Simulation summary

* amorphous-phase CaMgSi2O6, reaction Mg-O + HF → Mg-F + H-O of one molecule with one Mg-O bond, at one 1.97 Å bond picked as typical, with the attacked Mg bonded to 4 O, and the leaving O to 1 Si and 2 Mg at angles of 112° and 125° to the bond, before the molecule comes: r²SCAN+rVV10 (remark: a learned potential made the glass) Bader charge of the attacked Mg 1.68 e, Bader charge of the leaving O -1.64 e